First-principles data

[r²SCAN] orthorhombic Tl3Pd5 (space group No. 51), (021) face: surface energy = 1.00 J/m²
[HSE] monoclinic ThCu2Ba2Se5 (space group No. 12): theoretical E_gap = 1.57 eV
[r²SCAN] monoclinic VBiO5 (space group No. 15): cell volume per atom = 15.7 Å³/atom
[r²SCAN] monoclinic Ir3SrO6 (space group No. 12): ρ = 8.89 g/cm^3, signed distance to the hull of all other phases (positive above) = 131 meV per atom, E_coh = 5.24 eV atom⁻¹, DOS at E_F = 0.30 per eV per atom
[r²SCAN] monoclinic Ga3In8Ni28MgN8 (space group No. 6), (001) face, NSP calculation: surface energy = 1.09 J/m²
[DD-RSH-CAM with spin-orbit coupling] monoclinic TiZr2Pb3O12 (space group No. 7): theoretical bandgap difference (lowest direct − fundamental, DD-RSH-CAM) = 0.00 eV
[HSE] Mg6AsPN2 (space group Imm2): theoretical E_gap = 2.36 eV
[r²SCAN] cubic Laves phase W2Hf, (311) face: surface energy = 3.23 J/m²
[a learned potential, on slabs that it relaxed and DFT didn't] CsTi3Sb3 (space group C2/m): mean surface energy γ of the equilibrium morphology (slabs relaxed by ML force field, not by DFT) = 0.34 J/m², area fraction of the dominant facet family in the Wulff shape (MLIP-relaxed slabs, no DFT relaxation) = 73 %, Wulff shape flatness (MLIP-relaxed slabs, no DFT relaxation) = 4.89, equilibrium morphology elongation (slabs optimised with an ML potential, not with DFT) = 1.06, ECS sphericity from MLFF-relaxed slabs without DFT relaxation = 0.61
[r²SCAN] rhombohedral BiTlS2 (space group No. 166): ρ = 7.24 g/cm^3, signed distance to the hull of all other phases (positive above) = -20 meV per atom
[r²SCAN] thiospinel Ti2CuS4 (space group No. 227): ρ = 3.84 g/cm^3, E_coh = 4.94 eV atom⁻¹, DOS at E_F = 0.457 per eV per atom
[r²SCAN] CoSi3P3 (space group Cm): K_0 = 122 GPa
[HSE] tetragonal ReZn4N5 (space group No. 82): theoretical smallest direct gap = 2.53 eV, bandgap calculated with spin–orbit coupling (SOC) = 2.52 eV, ρ = 6.98 g/cm^3, signed distance to the hull of all other phases (positive above) = 9 meV per atom
[r²SCAN] KCuHfS3 (space group P21/m): ΔH_f = -1.47 eV atom⁻¹
[r²SCAN+D4] trigonal YbHo2N2 (space group No. 164): cell volume per atom = 17.8 Å³/atom
[GGA-PBEsol] UHf3C4 (space group P4/nmm): ρ = 13.34 g/cm^3, signed distance to the hull of all other phases (positive above) = 34 meV per atom, DOS at E_F = 0.48 per eV per atom
[r²SCAN+rVV10] Y2MgO2Se2 (space group R-3m), (01-15) surface: surface energy = 0.74 J/m²
[r²SCAN] tetragonal Nb2NiO6 (space group No. 136): ΔH_f = -2.52 eV atom⁻¹
[r²SCAN+U] trigonal AlCoBe3LaO7 (space group No. 159): G = 77 GPa, E = 198 GPa
[the study of doping limits (r²SCAN, against HSE06's band edges)] RuOsSi4 (space group Cmce): VBM-referenced Fermi energy at the hole-doping limit = -0.56 eV, n-type doping limit (E_CBM − E_F) = -0.04 eV
[r²SCAN+rVV10] orthorhombic Sr3BSbN2 (space group No. 19): net spin moment = 0.00 μB/atom
[r²SCAN+U+rVV10] hexagonal MnAg2TeO6 (space group No. 182): site magnetic moment (max.) = 2.64 μ_B, saturation magnetization = 0.00 T, energy by which FM order is favored over the best competing order = -1 meV per magnetic atom
[r²SCAN+U] tetragonal Mn11O12 (space group No. 129) (remark: the magnetic order is undecided): net spin moment = 0.00 μB/atom
[HSE] triclinic NH4Tl3Ge4Cl12 (space group No. 1): theoretical E_gap = 3.55 eV